Calculated properties

r2SCAN-D4//ωB97X-D3(BJ) predicts that the C2F5⁺ + FCO + 2e⁻ channel in electron ionization of gas-phase C2F5COF (parent molecule: pentafluoropropionyl fluoride) has a thermochemical threshold at 0 K of 12.72 eV. r2SCAN-D4//ωB97X-D3(BJ) gives the gas-phase ion-pair formation e⁻ + BMe2(OEt) → BMe(OEt)⁺ + CH3⁻ + e⁻ (remark: not checked against measurements) a thermochemical threshold at 0 K of 9.85 eV. CCSD(T)//ωB97X-D3(BJ) gives the gas-phase dissociative ionization e⁻ + HOCH2CH2OH → HOCHCH2OH + H⁺ + 2 e⁻ (parent molecule: ethylene glycol) a thermochemical threshold at 0 K of 17.62 eV. r2SCAN-D4//ωB97X-D3(BJ) gives the gas-phase dissociative ionization e⁻ + InMe2(NEt2) → InMe2 + NEt2⁺ (rearranged) + 2 e⁻ (remark: not checked against measurements) a thermochemical threshold at 0 K of 7.64 eV. B2GP-PLYP-D3(BJ)//ωB97X-D3(BJ) gives electron-impact ion-pair formation from gas-phase AlH(OSiH3) giving Al(OSiH3)⁺ and H⁻ (remark: not checked against measurements) a thermochemical threshold at 0 K of 9.68 eV. B2GP-PLYP-D3(BJ)//ωB97X-D3(BJ) gives the gas-phase dissociative ionization e⁻ + GeH3(vinyl) → GeH2(vinyl) + H⁺ + 2 e⁻ (remark: not checked against measurements) a thermochemical threshold at 0 K of 17.04 eV. r2SCAN-D4//ωB97X-D3(BJ) gives the gas-phase electron-impact dissociative ionization InS + e⁻ → In⁺ + S + 2e⁻ (remark: not checked against measurements) a thermochemical threshold at 0 K of 9.13 eV. B2GP-PLYP-D3(BJ)//ωB97X-D3(BJ) gives the gas-phase DEA reaction B(O)H + e⁻ → BH⁻ + O (remark: not checked against measurements) a thermochemical threshold at 0 K of 9.49 eV.